Computed values

Mg-Ni-Ga compound MgNi$_{6}$Ga$_{8}$ (R$\bar{3}$, no. 148), neutral Mg$_{Ga}$ defect (6-fold site), supercell of 30 atoms / DFT (PBEsol) / N(E) within ~0.4 eV of E$_{F}$: 0.354 states/eV per atom
Mg-Sc-Cu compound Mg$_{2}$Sc$_{3}$Cu (P4/mmm, no. 123), Li$_{Mg}$ defect, 1 in every 8 substituted / DFT (PBEsol) / N(E) within ~0.4 eV of E$_{F}$: 1.057 states/eV per atom
MnPd6Bi (P4/mmm), Pt substituting for Pd (next to 2 Bi, 2 Mn and 8 Pd), 1 in 24 / DFT (PBEsol) / N(E) within ~0.4 eV of E$_{F}$: 0.676 states/eV per atom / degree of spin polarisation around E$_{F}$: 11.30 % / net spin magnetisation per cell: 18.77 μB / maximum atom-resolved spin moment: 3.993 μB
gamma-Nb4N3 (I4/mmm), Sc substituting for Nb (4-fold site), 1 in 20 / r²SCAN+SOC / N(E) within ~0.4 eV of E$_{F}$: 0.410 states/eV per atom
Ca-Rh compound CaRh$_{2}$ (Fd$\bar{3}$m, no. 227), Ta$_{Ca}$ defect, 1 in every 8 substituted / r2SCAN meta-GGA / N(E) within ~0.4 eV of E$_{F}$: 0.783 states/eV per atom
Mg3ZrIr4 (Im-3m), neutral Ir-on-Zr antisite, 32-atom cell / vdW-DF-cx / N(E) within ~0.4 eV of E$_{F}$: 0.486 states/eV per atom
CaScAu4 (P4/mmm), Pt substituting for Au (next to 5 Au, 4 Ca and 1 Sc), 1 in 16 / DFT (PBEsol) / N(E) within ~0.4 eV of E$_{F}$: 0.455 states/eV per atom
Pt-Cu-Al compound Pt$_{3}$Cu$_{2}$Al$_{3}$ (P4mm, no. 99), neutral Pt$_{Al}$ defect (next to 6 Al, 4 Cu and 2 Pt), supercell of 32 atoms / r2SCAN meta-GGA / N(E) within ~0.4 eV of E$_{F}$: 0.347 states/eV per atom
Ti-V-Sn compound TiV$_{5}$Sn$_{2}$ (P$\bar{4}$m2, no. 115) / r2SCAN meta-GGA / N(E) within ~0.4 eV of E$_{F}$: 1.303 states/eV per atom
Fe-Sn compound Fe$_{3}$Sn (Fm$\bar{3}$m, no. 225), Zn$_{Fe}$ defect (next to 4 Fe and 4 Sn), x_Zn = 16.7% / MS-PBEl / N(E) within ~0.4 eV of E$_{F}$: 0.613 states/eV per atom / degree of spin polarisation around E$_{F}$: -35.43 % / net spin magnetisation per cell: 12.06 μB / maximum atom-resolved spin moment: 2.512 μB
Mo-Zn compound Mo$_{3}$Zn (Pm$\bar{3}$n, no. 223) / DFT-LDA / N(E) within ~0.4 eV of E$_{F}$: 0.702 states/eV per atom
TiVGe (I4/mmm) / HSE06 hybrid DFT / N(E) within ~0.4 eV of E$_{F}$: 0.438 states/eV per atom